First-principles data

NpTe [Pm-3m] | MS1 | magnetic moment per atom: 2.48 μB/atom
Fe5Hg [Cmmm] | mBEEF | magnetic moment per atom: 2.24 μB/atom